DFT results

elementary step SiHF2* + * → SiHF* + F* on Mo(321) | r2SCAN+rVV10//rev-vdW-DF2 (remark: the same calculation in rev-vdW-DF2 missed its lab check) | ETS − EIS, with the adsorbed reactant as initial state 0.39 eV
the reaction Ru(PF2)(PF3)2* → Ru(PF3)2* + PF2* on Ru(0001) | RPBE//rev-vdW-DF2 | ETS − EIS, with the adsorbed reactant as initial state 0.79 eV